First-principles data

adsorbate-free Ir(111), C atom (bonded to F and 2 C, and to Ir of the surface; one of 2 alike) of intact adsorbed hexafluorobutadiene, adsorption density 0.98 nm⁻² by r2SCAN on r2SCAN+rVV10 geometries => ground-state q_Bader(C) 0.52 e, C Bader charge (core-hole state, incl. hole charge) -0.34 e, adsorbate Bader electron gain in the core-hole state (overstates charge transfer) 0.98
c-[C(O)CH2CHCHCHCH2CH2CH]* + O* → c-[C(O)CH2CHCHCHCHCH2CH]* + OH* on Cu(111) by optB88-vdW//rev-vdW-DF2 (remark: the same calculation in rev-vdW-DF2 missed its lab check) => activation barrier from reactants adsorbed at infinite separation 0.55 eV
clean tungsten (110) surface, bis(cyclopentadienyl)dimethylhafnium adsorbed on a full inhibitor layer of acetylacetone (enol) (bound by Hacac → C5H7O2* + ½ H2; 2.7 per nm²), less one molecule per cell,, 1.48 nm² of surface per supercell by transition-state theory on rev-vdW-DF2//r2SCAN+rVV10 (remark: not checked against measurements; with estimated vibrations) => Arrhenius E_des for intact molecular desorption at 250 °C 1.74 eV, common logarithm of k_des in s⁻¹ for the molecularly adsorbed species leaving intact at 150 °C -0.4, common logarithm of k_des in s⁻¹ for the molecularly adsorbed species leaving intact at 250 °C 3.6, common logarithm of k_des in s⁻¹ for the molecularly adsorbed species leaving intact at 350 °C 6.2
ordinary-density a-SiO2 constructed with a bond-switching algorithm, reaction Si-O + HF → Si-F + H-O of one molecule with one Si-O bond, site selected for a low-lying product state, Si–O distance 1.64 Å, first shell of 4 O for the attacked Si and 2 Si for the leaving O, Si–O–Si = 143° by r2SCAN+rVV10 (remark: this method missed its lab check on reaction energies; the glass is a bond-switching model) => reaction energy relative to the gas-phase molecule and the pristine glass (negative = exothermic) -1.28 eV
organosilicate glass (SiCOH) with one methyl group to three Si (modelled as Si30C10O55H30), reaction Si-CH3 + HF → Si-F + CH4 of one molecule with one Si-CH3 bond, at one 1.84 Å bond picked as typical, with the attacked Si bonded to 3 O and 1 C, and the leaving C to 3 H and 1 Si at angles of 111°, 111° and 111° to the bond by r2SCAN on r2SCAN+rVV10 geometries (remark: not checked against measurements; the glass is a bond-switching model) => encounter complex energy relative to the infinitely separated molecule and glass -0.45 eV
(0001) face of titanium with one antimony atom incorporated substitutionally in its first atomic layer by r2SCAN+rVV10 on rescaled rev-vdW-DF2 geometries (remark: the same calculation in rev-vdW-DF2 missed its lab check on pure metals; magnetic, but relaxed without spin) => formation energy of substitutional Sb at the Ti site relative to SbH3(g) − 3/2 H2(g) and Ti(s) -4.66 eV
adsorbate-free Ru(0001), C atom (bonded to H and 2 C, and to 2 Ru of the surface; one of 2 alike) of intact adsorbed Pt(MeCp)Me3, adsorption density 0.99 nm⁻² by r2SCAN+rVV10 (remark: partly dissociated, with a bond stretched by over 18%; at best metastable, as a reacted form is lower) => C–H bond length 1.18 Å, d_min(C–C) 1.47 Å, C-C bond length (max) 1.48 Å, closest C–Ru contact distance to the surface 2.18 Å, largest C(adsorbate)–Ru(surface) bond distance 2.24 Å, z − z(top heavy atom of the adsorbate-free surface) 1.9 Å
gas-phase dissociation HfBr(NMe2)3⁻ → Hf(NMe2)3⁻ + Br by ωB97M-V//ωB97X-D3(BJ) (remark: not checked against measurements; the ion is at best metastable; a dipole-bound anion wouldn't show in this basis) => dissociation energy (T = 0 K) 4.54 eV
a-In–Ga–Zn–O with cation ratio In:Ga:Zn = 2:3:1, O atom (bonded to 3 In and 1 Zn; 2.85 Å from the defect) at an O vacancy holding one H (charge -1; as H on metal; the missing O was bonded to 1 In and 2 Ga; nearest metals Ga at 2.0 Å, In at 2.1 Å, Ga at 2.2 Å, Ga at 2.6 Å and Ga at 3.4 Å) by r2SCAN (remark: not checked against measurements; a learned potential made the glass; it may ionize in a larger cell; metals trap two of the electrons, and in HSE06 such forms are almost never as stable as charge +1; without the cell's charged background, about 0.2 eV higher per unit of positive charge; with the core hole its sign may differ) => initial-state contribution to the O 1s binding energy shift from the average over O atoms in the defect-free film 0.46 eV, O 1s binding energy shift in the initial-state approximation, relative to the same atom without the defect -0.10 eV
interstitial H in amorphous Ga-Zn oxide (Ga:Zn = 2:1), charge +1, as a hydroxyl whose O is bonded to Ga at 1.92 Å, Ga at 1.94 Å, with the next O 1.78 Å from H by r2SCAN (remark: a learned potential made the glass; this method's wavenumbers just missed their lab check) => O-H stretching frequency in the harmonic approximation 3248 cm⁻¹, bond length d(O-H) 0.990 Å, net atomic charge of H from Bader analysis 0.63 e
Sc_Ga + Sc_Ga defect pair at the 180° domain wall parallel to (10-10) in hexagonal wurtzite GaN, IDB* zigzag inversion boundary, net charge 0 on the defect, crystal coordinates (0.333, 0.667, 0) and (-0.667, -0.333, 0) in the non-polar parent cell, defect density on the wall 1 per 99 Å², wall moving as a whole flat front by r2SCAN+rVV10 (remark: not checked against measurements) => ΔE_barrier for the DW to pass the defect, overall, easier direction 3.556 eV, overall DW propagation barrier across the defect site (harder direction) 3.556 eV, domain-wall motion barrier without the defect, for the same wall area 3.439 eV
Co(0001) whose terrace holds 1.2 Br atoms per nm², etch step *CoBr + *Br → CoBr2(g) (the Co is an adatom, and takes Br from the terrace), periodic surface cell, 0.84 nm² in area by RPBE//r2SCAN+rVV10 (remark: not checked against measurements) => ΔE_rxn before desorption of the products 0.14 eV